* LiHg2TlTe4 (space group C2): r2SCAN (remark: doubtful: it includes the strain energy of another functional's geometry) E − E(I-42m ordering) 0.927 meV atom⁻¹
* Cu2CdGeS4 (space group P1): SCAN0 (remark: doubtful: it includes the strain energy of another functional's geometry) E − E(I-42m ordering) 20.72 meV atom⁻¹
* Cu2GaAlS4 (space group P1): r2SCAN0 (remark: doubtful: it includes the strain energy of another functional's geometry) E − E(I-42m ordering) 47.54 meV atom⁻¹
* Be2CuScTe4 (space group Aem2): HSE06 E − E(I-42m ordering) -1.719 meV atom⁻¹
* Hg2SeTe (space group C2): HSE06 (remark: doubtful: it includes the strain energy of another functional's geometry) E − E(I-42m ordering) 1.151 meV atom⁻¹
* Ag2CuSbSe4 (space group Amm2): r2SCAN (remark: doubtful: it includes the strain energy of another functional's geometry) E − E(I-42m ordering) 47.02 meV atom⁻¹
* AgFe2GaTe4 (space group Aem2): BEEF-vdW (remark: not the ground state; doubtful: it includes the strain energy of another functional's geometry) E − E(I-42m ordering) 7.245 meV atom⁻¹
* MgIn2SnAs4 (space group Aem2): CAM-B3LYP (remark: doubtful: it includes the strain energy of another functional's geometry) E − E(I-42m ordering) 12.46 meV atom⁻¹
* Cd4AsSe2I (space group C2): MACE-MPA-0+D3(BJ) (machine-learned potential) E − E(I-42m ordering) -9.608 meV atom⁻¹
* PdSn3P4 (space group Pmm2): vdW-DF2 (remark: doubtful: it includes the strain energy of another functional's geometry) E − E(I-42m ordering) 23.02 meV atom⁻¹
* AgCuIn2S4 (space group Ama2): HSEsol (remark: doubtful: it includes the strain energy of another functional's geometry) E − E(I-42m ordering) 38.12 meV atom⁻¹
* YLu3Cu4C4 (space group Cmmm): HISS (remark: doubtful: it includes the strain energy of another functional's geometry) E − E(I-42m ordering) 1.443 meV atom⁻¹
* Al4AsSb3 (space group Pmm2): PBEsol E − E(I-42m ordering) 3.677 meV atom⁻¹
* Cu2ZnGaTe4 (space group Ama2): HSE06 (remark: doubtful: it includes the strain energy of another functional's geometry) E − E(I-42m ordering) 5.953 meV atom⁻¹
* Hg3ZnTe4 (space group Pmm2): WC E − E(I-42m ordering) 4.031 meV atom⁻¹
* MgGa2GeN4 (space group Amm2): r2SCAN E − E(I-42m ordering) 112.9 meV atom⁻¹